Computed values

Crystal, Space group, Case, Method, d_NN(He) in the bulk [Å], "q_Löwdin(He), bulk [e]"
Ag, Fm-3m, "interstitial He at the 1/2⟨110⟩ edge dislocation, Burgers vector 1/2⟨110⟩, line along ⟨112⟩, glide plane (111), one defect per 9.9 Å of line", PBEsol, 2.23, 0.05